Calculated properties

compound	space group	case	method	result
KSr$_3$Cd$_2$Ga$_3$Ge$_{18}$	R3, no. 146	-	HSE06	calculated electronic band gap 0.4 eV
RaNbO3	P63/mmc	-	r2SCAN	density 8.06 g/cm3; energy above the convex hull of competing phases 39 meV per atom; atomisation energy per atom 6.26 eV atom⁻¹
ZnBe$_3$Te$_4$	I$\bar{4}$2m, no. 121	(102) surface	r2SCAN	surface formation energy 0.4 J/m²
Y4ZrRh2N	C2/c	(100) surface	PBEsol	surface formation energy 1.4 J/m²
SmInS3	Pmc21	-	HSE06+D3	ΔE$_f$ -1.6 eV atom⁻¹
Rb$_3$Tl$_4$Br$_7$	Cmmm, no. 65	-	r2SCAN+rVV10	ΔE$_f$ -1.4 eV atom⁻¹
MgSi$_2$B$_2$O$_8$	Pnma, no. 62	-	r2SCAN	density 3.01 g/cm3; energy above the convex hull of competing phases 54 meV per atom; atomisation energy per atom 6.38 eV atom⁻¹
RuPt2	P63/mmc	-	r2SCAN	ΔE$_f$ 0.0 eV atom⁻¹